Simulation summary

InNiCo2C [P4/mmm] by r2SCAN meta-GGA → reflectance (λ = 450 nm) 35 %, reflectance (λ = 550 nm) 45 %, reflectance (λ = 633 nm) 48 %, reflectance (λ = 650 nm) 48 %
lanthanum aluminum germanide [P6_3/mmc] by r2SCAN meta-GGA → reflectance (λ = 450 nm) 41 %, reflectance (λ = 550 nm) 42 %, reflectance (λ = 633 nm) 51 %, reflectance (λ = 650 nm) 53 %
ScRu4Ga3 [Pmmm] by r2SCAN meta-GGA → reflectance (λ = 450 nm) 43 %, reflectance (λ = 550 nm) 37 %, reflectance (λ = 633 nm) 37 %, reflectance (λ = 650 nm) 39 %
SnPd2Y2 [Cmmm] by r2SCAN meta-GGA → reflectance (λ = 450 nm) 48 %, reflectance (λ = 550 nm) 47 %, reflectance (λ = 633 nm) 50 %, reflectance (λ = 650 nm) 50 %